{"formula": "InGaZnO4 in the amorphous state", "case": "O atom (of a hydroxyl; neighbours Ga at 1.92 Å (which has 5 O), Zn at 1.98 Å (5 O); H at 0.983 Å; 0.98 Å from the defect) at interstitial H (charge -1; as a hydroxyl; nearest metals Ga at 2.4 Å, Ga at 2.4 Å, Zn at 2.6 Å, Zn at 3.1 Å and Zn at 3.1 Å)", "xc": "r2SCAN ΔSCF", "remark": "a learned potential made the glass; metals trap two of the electrons, and in HSE06 such forms are almost never as stable as charge +1; includes a lasting rearrangement of the glass; without the cell's charged background, about 0.2 eV higher per unit of positive charge", "XPS chemical shift ΔEb of the O 1s level relative to its mean in the defect-free film [eV]": 0.32}